PBEsol predicts that SnGeO₄(010) in Cmmm, no. 65 (6.6 Å thick film) has an ionization energy of 7.74 eV.

PBEsol gives the (010) facet of potassium sodium chloride K₃Na₂Cl₅ in Immm, no. 71 (6.1 Å thick film) an ionization energy of 6.34 eV.

r²SCAN predicts that thorium oxysulfide(100) in P4/nmm, no. 129 (3.9 Å thick film) has an ionization energy of 6.79 eV.

r2SCAN+rVV10 gives a (110)-oriented slab of indium phosphide (thickness t ≈ 10 Å) an ionization energy of 5.41 eV.

r²SCAN gives the (11-20) surface of GaBN2 in P3m1 (5.7 Å film) an ionization energy of 5.35 eV.

HSE06@PBE gives a (112̄0)-oriented slab of cadmium mercury sulfide CdHgS₂ (≈8-Å-thick layer, film plane {110} in the underlying cubic frame) an ionization energy of 6.44 eV.

r²SCAN gives a 2D sheet of GST124 in R3m, no. 160 (thickness 1 layer) (remark: doubtful) an ionization energy of 5.21 eV.

HSE06@PBE gives a 2D sheet of B₄N₃P in R3̄m, no. 166 (2-layer stack) an ionization energy of 6.74 eV.

PBEsol gives HZO(010) in P2₁/m, no. 11 (3.6 Å thick film) an ionization energy of 6.14 eV.

rev-vdW-DF2 predicts that a 2D sheet of indium gallium selenide InGaSe₂ in P3m1, no. 156 (thickness 1 layer) (remark: doubtful) has an ionization energy of 6.23 eV.

PBE+D3(BJ) gives a sheet of Sn3SSe5 in Cm (4 layers) (remark: doubtful) an ionization energy of 5.82 eV.

HSE06 predicts that the (11-20) surface of Al3As2Sb in P3m1 (10.3 Å film) has an ionization energy of 5.48 eV.

HSE06@PBE predicts that monoclinic zirconia(001) (7.8 Å thick film) has an ionization energy of 8.37 eV.

r²SCAN gives In₃AlGaN₂As₃(010) in Cm, no. 8 (3.9 Å thick film) an ionization energy of 5.66 eV.

r²SCAN gives a sheet of In3Al2GaSe6 (remark: doubtful) an ionization energy of 6.47 eV.

HSE06 gives a (001) film of InCl (about 9 Å thick, with Li for the outermost In) an ionization energy of 6.33 eV.